1. Cu4Au3Zn4 (space group Immm, no. 71): r²SCAN volume-normalized absorption cross section of a small nanosphere in water (400–700 nm) 22 μm²/μm³, volume-normalized absorption cross section of a small nanosphere in water (700–1350 nm) 3.3 μm²/μm³
2. Rb3Tl3CoBr8 (space group R-3m, no. 166): r2SCAN+U+rVV10 VB effective density of states at 300 K 1e+20 per cm³, E(VB) − E(VB−1) in the spin channel of the valence-band maximum 0.01 eV, energy separation between the spin-up and spin-down valence-band maxima 0.03 eV
3. La3TiBi5 (space group P6_3/mcm, no. 193): r2SCAN+rVV10 bulk resistivity times mean free path along the axis where the product is largest 62.0 ×10⁻¹⁶ Ω m²
4. Os2Al3 (space group I4/mmm, no. 139), recoil-free γ-ray resonance absorption by osmium-189: r²SCAN isomer shift δ at the Os site referred to the iridium-189 source 0.48 mm/s
5. CsFeAlH6 (space group P312, no. 149): r²SCAN computed Eg^dir 1.78 eV
6. C14H10CdN12S2 (space group P21/c): r2SCAN+rVV10 elastic constant C46 2.2 GPa
7. DyPt4In (space group F-43m): r²SCAN (remark: metallic, and in good metals electrons carry most of the heat) K/μ 3.01, longitudinal sound velocity 4.02 km/s, vt 1.93 km/s, Debye-averaged speed of sound 2.17 km/s, Debye temperature TD 246 K, glass limit of κ_lat 0.63 W/m-K
8. Y2Rh3Ga (space group R-3m): r²SCAN modulus of elasticity in shear 51.9 GPa, Young's modulus E 139 GPa, ν 0.34, mass density 8.68 g/cm3, bulk modulus (K) 141 GPa, universal elastic anisotropy index 1.1
9. Pd8Cu2Ge (space group C2/m, no. 12): r²SCAN interband ε2 at 0.5 eV 94, interband ε2 at 0.75 eV 67, interband ε2 at 1 eV 53, interband ε2 at 1.25 eV 41, interband ε2 at 1.5 eV 30, interband ε2 at 2 eV 20
10. SrNiRu2O8 (space group C2/m, no. 12): r2SCAN+U hole effective mass along [010] 2.3 m0, hole effective mass along the a axis 11 m0
11. Na3PuS4 (space group P2/c, no. 13): HSE computed Eg^dir 0.98 eV
12. CaLaNiO4 (space group I4mm, no. 107): HSE computed band gap Eg 0.00 eV